DFT results

Task: estimate the r2SCAN+rVV10 result for the tetragonal Ir3Si(101)/orthorhombic YFeO3(110) interface.
Answer: minimum atom–atom distance between film and substrate 1.70 angstrom and interface dipole barrier 1.70 eV

Task: estimate the r2SCAN+rVV10 with HSE06 band edges result for the cubic PbS(110)/cubic LaAlO3(110) heterointerface.
Answer: valence band offset (PbS relative to LaAlO3) 2.19 eV and conduction band offset (PbS relative to LaAlO3) -2.24 eV

Q: What does r2SCAN+rVV10 give for the hcp Er(10-11)/hexagonal SrCuAs(0001) interface, coincidence cell 2 (remark: this method failed a lab check: work of separation)?
A: The ideal work of separation (W_sep) is 0.695 J m⁻².

Task: estimate the r²SCAN result for Pd2B in Pnnm.
Answer: magnetization M 0.00 μ_B/atom

Q: What does r2SCAN+rVV10 with HSE06 band edges give for tetragonal InGaSb2(001) [zincblende (100)] contacted by tetragonal FePt(001) (remark: this method failed a lab check: a barrier's change between two metals on one substrate)?
A: The φBn is 0.150 eV and the φBp is -0.0378 eV.

Task: estimate the r2SCAN+rVV10 result for the fcc Au(100)/orthorhombic BaSiN2(010) interface, coincidence cell 2.
Answer: minimum atom–atom distance between film and substrate 3.40 angstrom and interface dipole barrier 3.27 eV

Q: What does r2SCAN+rVV10 give for the hexagonal V2AlC(0001)/hexagonal MoC(11-20) interface?
A: The ideal work of separation (W_sep) is 5.97 J m⁻², the minimum atom–atom distance between film and substrate is 2.20 angstrom and the Φ(V2AlC) − Φ(MoC) is 0.618 eV.

Q: What does r2SCAN+rVV10 give for Pt(111) on WO3(−101) (monoclinic tungsten trioxide structure) (remark: this method failed a lab check: a work of adhesion's change between two substrates)?
A: The separation work is 0.430 J m⁻², the W_adh (upper limit 2 × metal surface energy) is 0.430 J m⁻² and the contact angle θ is 143 degrees.

Task: estimate the r2SCAN+rVV10 with HSE06 band edges result for the orthorhombic Mg2SiO4(010)/cubic Sc2O3(100) heterointerface.
Answer: valence band offset (Mg2SiO4 relative to Sc2O3) -1.00 eV and conduction band offset (Mg2SiO4 relative to Sc2O3) 0.0932 eV

Q: What does r²SCAN give for HfO2 covered by NiPt (remark: a learned potential made the glass)?
A: The workfunction of the detached gate metal is 4.74 eV and the W_sep (unrelaxed) is 1.84 J m⁻².

Task: estimate the r2SCAN+rVV10 with HSE06 band edges result for the half-Heusler LiZnP(110)/tetragonal CuInS2(110) heterointerface.
Answer: valence band offset (LiZnP relative to CuInS2) 0.562 eV and conduction band offset (LiZnP relative to CuInS2) 1.23 eV

Task: estimate the r2SCAN+rVV10 with HSE06 band edges result for P6/mmm SrPd5(11-21) on I4/mmm La2O2Te(101) (remark: this method failed a lab check: a barrier's change between two metals on one substrate).
Answer: φBn 1.75 eV and φBp 0.864 eV

Task: estimate the r2SCAN+rVV10 result for the cementite-type Cr3C(010)/bcc Na(111) interface.
Answer: ideal work of separation (W_sep) 1.57 J m⁻², minimum atom–atom distance between film and substrate 2.85 angstrom and Φ(Cr3C) − Φ(Na) 2.10 eV

Q: What does r2SCAN+rVV10 give for the Ir(001)/ZnWO4(010) interface?
A: The interfacial separation is 2.01 angstrom.

Q: What does r2SCAN+rVV10 with HSE06 band edges give for the trigonal BaMg2As2(10-11)/orthorhombic BaH2(001) heterointerface, coincidence cell 2?
A: The valence band offset (BaMg2As2 relative to BaH2) is 1.77 eV and the conduction band offset (BaMg2As2 relative to BaH2) is -0.537 eV.

Q: What does r2SCAN+rVV10 give for the orthorhombic AlGaN2(010) [wurtzite (10-10)]/orthorhombic InS(101) interface?
A: The ideal work of separation (W_sep) is 1.46 J m⁻², the minimum atom–atom distance between film and substrate is 2.23 angstrom and the interface dipole barrier is -0.0164 eV.

Q: What does r²SCAN give for CdSe(000-1) with a Bi overlayer?
A: The interface energy E_int is 0.498 J m⁻².

Task: estimate the r2SCAN+rVV10 with HSE06 band edges result for the cubic Na2S(111)/cubic Na2Se(111) heterointerface, coincidence cell 2.
Answer: valence band offset (Na2S relative to Na2Se) -0.528 eV and conduction band offset (Na2S relative to Na2Se) 0.111 eV

Q: What does r2SCAN+rVV10 give for the TaN(10-11) (P-62m)/tetragonal HfO2(100) interface?
A: The minimum atom–atom distance between film and substrate is 1.90 angstrom and the interface dipole barrier is 1.27 eV.

Task: estimate the r²SCAN result for InB3O6 in C2.
Answer: r2SCAN electronic dielectric constant 2.66

Task: estimate the r2SCAN+rVV10 result for Fm-3m YH2(111) on Pnma GeS(100) (remark: this method failed a lab check: work of separation).
Answer: ideal work of separation (W_sep) 0.848 J m⁻²

Task: estimate the r2SCAN+rVV10 result for the rock-salt ErAs(100)/tetragonal Ba3TiS5(001) interface.
Answer: minimum atom–atom distance between film and substrate 2.55 angstrom and interface dipole barrier 0.347 eV

Q: What does r2SCAN+rVV10 with HSE06 band edges give for the cubic Dy2O3(110)/cubic SrS(100) heterointerface (remark: 4f levels left out)?
A: The valence band offset (Dy2O3 relative to SrS) is -1.16 eV and the conduction band offset (Dy2O3 relative to SrS) is 0.918 eV.

Q: What does r2SCAN+rVV10 give for the perovskite Ti3AlC(100)/fcc Ag(100) interface?
A: The ideal work of separation (W_sep) is 2.88 J m⁻², the minimum atom–atom distance between film and substrate is 2.83 angstrom and the Φ(Ti3AlC) − Φ(Ag) is -0.385 eV.

Task: estimate the r2SCAN+rVV10 result for the TiN(001)/Mo2N(100) interface.
Answer: interfacial separation 2.13 angstrom

Task: estimate the r2SCAN+rVV10 result for the fcc Au(110)/cubic SrF2(110) interface, coincidence cell 4.
Answer: minimum atom–atom distance between film and substrate 2.59 angstrom and interface dipole barrier 1.12 eV

Task: estimate the r2SCAN+rVV10 result for the monoclinic TaAs2(100)/rhombohedral LaAlO3(11-20) interface (remark: this method failed a lab check: work of separation).
Answer: ideal work of separation (W_sep) 1.05 J m⁻²

Q: What does r2SCAN with HSE06 band edges give for HfO2 covered by ZrN (remark: a learned potential made the glass; doubtful)?
A: The φBp is 4.42 eV.

Q: What does r2SCAN+rVV10 with HSE06 band edges give for the hexagonal K3Sb(0001)/hexagonal MoTe2(0001) heterointerface?
A: The valence band offset (K3Sb relative to MoTe2) is 0.694 eV and the conduction band offset (K3Sb relative to MoTe2) is 0.354 eV.

Q: What does r2SCAN+rVV10 give for Fm-3m Au(111) on Pmn21 Ag3PS4(010) (remark: this method failed a lab check: work of separation)?
A: The ideal work of separation (W_sep) is 0.838 J m⁻².

Q: What does r2SCAN+rVV10 give for the 413 MAX phase AlTi4N3(0001)/cubic GeTe(100) interface (remark: this method failed a lab check: work of separation)?
A: The ideal work of separation (W_sep) is 3.29 J m⁻².

Q: What does r²SCAN give for Pd2TiIn in Fm-3m, cubic?
A: The cell volume per atom is 16.4 Å³/atom.